DFT results

1. hexagonal BaPt2In [P63/mmc], (10-10)-oriented surface, 12.0 Å slab: rMS-RPBEl (remark: doubtful: it includes the strain energy of another functional's geometry) surface formation energy 1.1 J/m^2
2. orthorhombic Sc3AsSeS [Imm2]: HSE shear sound speed (polycrystalline) 3.571 km s⁻¹, Debye characteristic temperature from elastic data 439.5 K
3. 1T-TiS2, arsenic atom occupying a titanium lattice site, 1 out of 9: r2SCAN+rVV10 ΔE_sub 4.8 eV
4. tetragonal CsCuF3 [P4/mbm], (100)-oriented surface, 6.4 Å slab: r²SCAN (remark: doubtful) net magnetic moment μ 0.2 μB per atom
5. Zn2SeTe [Cm], neutral Li interstitial, 36-atom cell: GGA-PBEsol greatest distance moved by any host atom 0.153 Å
6. monoclinic Zr3Se4Te2 [C2/m], two-dimensional (2D) nanosheet, 1 monolayer: LDA near-Fermi-level density of states (DOS, window half-width ≈ 0.2 eV) 0.177 states/eV per atom
7. orthorhombic In2GaBSb4 [Pmm2], neutral gallium-on-indium antisite, 32-atom supercell: MS-PBEl near-Fermi-level density of states (DOS, window half-width ≈ 0.4 eV) 0.072 states/eV per atom
8. Ti5Pt4NiGe5 [Cm], neutral Ge vacancy (site 2 of 5), 45-atom cell, from the pure elements: SCAN+rVV10 (remark: doubtful: it includes the strain energy of another functional's geometry) E_f 4.8 eV